Compound  Case  Method  Remark  Result
reaction Ru(EtCp)2* → Ru(cyclo[C(CH2CH2)CHCHCHCH])(EtCp)* + H* on Ru(10-11)  -  harmonic transition-state theory on rev-vdW-DF2  this method missed its lab check on barriers  log10 of the forward rate constant in s⁻¹ (200 °C) 5.6; log10 of the forward rate constant in s⁻¹ (300 °C) 6.7; log10 of the forward rate constant in s⁻¹ (400 °C) 7.5; log10 of the backward rate constant in s⁻¹ (300 °C, per site at unit coverages) -16.1; log10 of the reaction probability per collision from the gas (300 °C) 0.0
HCOOH(ads) → COOH(ads) + H(ads) on Mo(110) at an O precoverage of 6.2 nm⁻²  1.12 nm² cell  harmonic transition-state theory on optB88-vdW//rev-vdW-DF2  the same calculation in rev-vdW-DF2 missed its lab check on clean surfaces' barriers; the layer rearranges into a higher form than its reference, and a lower one may exist; the barrier may be too high, as the path starts above the reactants' lowest state  log10 of the forward rate constant in s⁻¹ (200 °C) 9.9; log10 of the forward rate constant in s⁻¹ (300 °C) 10.5; log10 of the forward rate constant in s⁻¹ (400 °C) 11.0
elementary step CF₃C(O)O* + * → CF₃CO* + O* on Rh(211)  -  harmonic transition-state theory on r²SCAN+rVV10//rev-vdW-DF2  the same calculation in rev-vdW-DF2 missed its lab check on barriers; the slab's lower magnetic state isn't used  log10 of the forward rate constant in s⁻¹ (200 °C) 0.6; log10 of the forward rate constant in s⁻¹ (300 °C) 2.6; log10 of the forward rate constant in s⁻¹ (400 °C) 4.1; log10 of the backward rate constant in s⁻¹ (300 °C, per site at unit coverages) 3.9
reaction Ir(EtCp)(chd)* → Ir(cyclo[C(CHCH3)CHCHCHCH])(chd)* + H* on Ir(111) precovered with 5.0 O per nm²  1.61 nm² cell, chd: 1,3-cyclohexadiene  harmonic transition-state theory on RPBE//rev-vdW-DF2  an adsorbed state may be short-lived; may be too fast, as any rise to the separated fragments isn't counted; the reactant is unbound in this method, so this means little  log10 of the forward rate constant in s⁻¹ (200 °C) 1.7; log10 of the forward rate constant in s⁻¹ (300 °C) 3.6; log10 of the forward rate constant in s⁻¹ (400 °C) 5.0